Simulation summary

According to DFT-PBEsol, Li3NbS3Te [R3m, #160] (+2% biaxial strain in the (0001) plane) has an ε(0) of 5.

According to DFT-PBEsol, GaAl4BAs6 [Cm, #8] (remark: doubtful) has an ε(0) of 13.

At the r²SCAN+D3(BJ) level, La3LuO6 [P3m1] (+3.6% uniaxial strain along [0001]) shows an ε(0) of 25.

At the DFT (r2SCAN) level, Na2LiSe3 [Cm] shows an ε(0) of 10.